Simulation summary

Ca6HfSe2S6 (space group Fm-3m)
functional: LAK
remark: doubtful: it includes the strain energy of another functional's geometry
energy of mixing ΔE_mix (reference states: Ca6HfS8 and Ca6HfSe8, both in space group Fm-3m): 16.37 meV per atom